Computed values

Within Boltzmann equation in r2SCAN, AlCrP₂O₂N₄ [Cm] (temperature: 300, grain: 20) is found to have a mean relative phonon linewidth at room temperature (BTE, r2SCAN) of 0.45 % and an off-diagonal fraction κ_OD/κ_L at room temperature (BTE, r2SCAN) of 0.29 %.

Within Boltzmann equation in r2SCAN, Bi6IrO12 [R-3] (temperature: 300) is found to have a mean relative phonon linewidth at room temperature (BTE, r2SCAN) of 4.05 % and an off-diagonal fraction κ_OD/κ_L at room temperature (BTE, r2SCAN) of 20.50 %.

trigonal GeSb₂Te₄ (temperature: 300) was studied in Boltzmann equation in r2SCAN+rVV10, where its mean relative phonon linewidth at room temperature (BTE, r2SCAN) equals 8.20 %.

AlSi₄C₄N [Pmc2₁] was studied in Boltzmann equation in r2SCAN+rVV10, where its mean relative phonon linewidth at room temperature (BTE, r2SCAN) equals 0.15 %, its mean κ_lat at room temperature obtained by solving the phonon Boltzmann equation with r2SCAN force constants equals 280.23 W/mK and its orientationally averaged lattice contribution to the thermal conductivity for a crystallite size of 20 nm at room temperature (vdW-corrected r2SCAN) equals 26.12 W/mK.

Be₃CoS₄ [I4̄2m] (temperature: 300) was studied in Boltzmann equation in r2SCAN, where its mean relative phonon linewidth at room temperature (BTE, r2SCAN) equals 0.37 % and its off-diagonal fraction κ_OD/κ_L at room temperature (BTE, r2SCAN) equals 0.31 %.

Within Boltzmann equation in r2SCAN, Cs₂WO₂F₄ [Cm] (temperature: 300) is found to have a mean relative phonon linewidth at room temperature (BTE, r2SCAN) of 9.20 %.

CrBS₃ [R3̄c] (temperature: 300) was studied in Boltzmann equation in r2SCAN+rVV10, where its mean relative phonon linewidth at room temperature (BTE, r2SCAN) equals 0.59 % and its off-diagonal fraction κ_OD/κ_L at room temperature (BTE, r2SCAN) equals 1.28 %.

Within Boltzmann equation in r2SCAN+rVV10, Gd₂CoIrB₄ [P2₁/m] (temperature: 300) is found to have a mean relative phonon linewidth at room temperature (BTE, r2SCAN) of 0.62 % and an off-diagonal fraction κ_OD/κ_L at room temperature (BTE, r2SCAN) of 0.55 %.

CrRh₃O₆ [R3] (temperature: 300) was studied in Boltzmann equation in r2SCAN, where its mean relative phonon linewidth at room temperature (BTE, r2SCAN) equals 0.40 % and its off-diagonal fraction κ_OD/κ_L at room temperature (BTE, r2SCAN) equals 0.00 %.

BeGeB₂₂As₂₄ [P4̄2m] (temperature: 300) was studied in Boltzmann equation in r2SCAN+rVV10, where its mean relative phonon linewidth at room temperature (BTE, r2SCAN) equals 0.05 % and its off-diagonal fraction κ_OD/κ_L at room temperature (BTE, r2SCAN) equals 0.28 %.

Within Boltzmann equation in r2SCAN, MoBO₃ [R3̄c] (temperature: 300, grain: 1000) is found to have a mean relative phonon linewidth at room temperature (BTE, r2SCAN) of 0.64 % and an off-diagonal fraction κ_OD/κ_L at room temperature (BTE, r2SCAN) of 1.29 %.

In₄Te₂S [Pnnm] (temperature: 300) was studied in Boltzmann equation in r2SCAN+rVV10, where its mean relative phonon linewidth at room temperature (BTE, r2SCAN) equals 4.30 % and its off-diagonal fraction κ_OD/κ_L at room temperature (BTE, r2SCAN) equals 23.00 %.